Simulation summary

| Crystal | Symmetry | Case | Method | Remark | Result |
|---|---|---|---|---|---|
| wurtzite GaN | P63mc | +2% uniaxial strain along [1-100], other dimensions held | GGA-PBEsol | - | E(ε) − E(0) 4.660 meV/atom; longitudinal stress in uniaxial tension (+) or compression (−) 6.694 GPa |
| lanthana | P-3m1 | biaxial ε∥ = +1.2%, (10-10) plane | r2SCAN+D4 | - | E(ε) − E(0) 1.726 meV/atom; half-trace of the in-plane stress tensor (compression negative) 1.388 GPa |
| wurtzite gallium(III) phosphide | - | under uniaxial strain of -1.2% in the [11-20] direction | GFN1-xTB (tight binding) | - | E(ε) − E(0) 1.071 meV/atom; longitudinal stress in uniaxial tension (+) or compression (−) -1.296 GPa |
| Se2S | C2 | -3% biaxial strain in the (001) plane | PET-OMAD-S+D3(BJ) (machine-learned potential) | doubtful: it relaxed to a cell whose proportions differ from the given one's by over 8% | E(ε) − E(0) 4.301 meV/atom; half-trace of the in-plane stress tensor (compression negative) -1.195 GPa |
| NbMoN₂ | P-6m2 | [0001]–[11-20] shear strain: +2.25% | PET-MAD-S 1.6 (machine-learned potential) | - | E(ε) − E(0) 2.382 meV/atom; τ_shear 3.311 GPa |
| WC-type molybdenum phosphide | - | under uniaxial strain of -0.8% in the [11-20] direction | PET-MAD-S 1.6 (machine-learned potential) | - | E(ε) − E(0) 0.844 meV/atom; longitudinal stress in uniaxial tension (+) or compression (−) -2.324 GPa |
| ordered LiTa₀.₅Nb₀.₅O₃ | C2/m | under uniaxial strain of +2.4% in the [100] direction, other dimensions fixed | PET-OMat-S (machine-learned potential) | - | E(ε) − E(0) 3.800 meV/atom; longitudinal stress in uniaxial tension (+) or compression (−) 3.907 GPa |
| Mo2SeTe3 | P-6m2 | +1% biaxial strain in the (0001) plane | rev-vdW-DF2 | - | E(ε) − E(0) 2.207 meV/atom; half-trace of the in-plane stress tensor (compression negative) 1.559 GPa |